Simulation summary

We ran DFT-r2SCAN on monoclinic ZrO2, space group P21/c, doped with thulium (12.5% of cation sites) and containing 3.12% compensating oxygen vacancies (cell and ions relaxed to zero stress, single Zr28Tm4O62 SQS cell) (remark: not checked against measurements) and found that its energy relative to the polar Pca21 phase is -33.9 meV per formula unit. When P21/c-phase ZrO2 doped with magnesium (3.12% of cations), with oxygen vacancies on 1.56% of oxygen sites for charge compensation and on another 3.12% without compensation (cell and ions relaxed to zero stress, single Zr31MgO61 SQS cell) is calculated with DFT (LDA) (remark: not checked against measurements), the energy relative to the polar Pca21 phase is -28.7 meV per formula unit. We ran DFT-r2SCAN on scandium- and vanadium-codoped Hf0.5Zr0.5O2, space group Pbcn (No. 60), cation-site fractions 9.38% Sc and 9.38% V (cell and ions relaxed to zero stress, single Hf13Zr13Sc3V3O64 SQS cell) (remark: not checked against measurements) and found that its energy relative to the polar Pca21 phase is 9.4 meV per formula unit. We ran r²SCAN+rVV10 on antipolar o-ZrO2 (Pbca) with 3.12% of cation sites occupied by Si and 3.12% by Sn (cell and ions relaxed to zero stress, single Zr30SiSnO64 SQS cell) (remark: not checked against measurements) and found that its energy relative to the polar Pca21 phase is 2.0 meV per formula unit. When antipolar orthorhombic (Pbca) HfO2 with Ga on 9.38% of the cation sites and V on 9.38% of the cation sites (stress-free, one quasi-random Hf26Ga3V3O64 cell) is calculated with r²SCAN+rVV10 (remark: not checked against measurements), the energy relative to the polar Pca21 phase is 29.3 meV per formula unit. We ran HSE06 on r²SCAN+rVV10 geometries on antipolar o-HfO2 (Pbca) with 3.12% of cation sites occupied by Ba and 6.25% by Nb (cell and ions relaxed to zero stress, single Hf29Nb2BaO64 SQS cell) (remark: not checked against measurements) and found that its energy relative to the polar Pca21 phase is -13.7 meV per formula unit. When antipolar orthorhombic HfO2 (Pbca) with 3.12% of the cations replaced by Sc and 1.56% of the anions by H (cell and ions relaxed to zero stress, single Hf31ScO63H SQS cell) is calculated with r²SCAN+rVV10 (remark: not checked against measurements), the energy relative to the polar Pca21 phase is -18.2 meV per formula unit. When m-ZrO2 (space group P21/c) with substitutional Nb at 6.25% of cation sites and N at 3.12% of anion sites (cell and ions relaxed to zero stress, single Zr30Nb2O62N2 SQS cell) is calculated with DFT (LDA) (remark: not checked against measurements), the energy relative to the polar Pca21 phase is -46.9 meV per formula unit.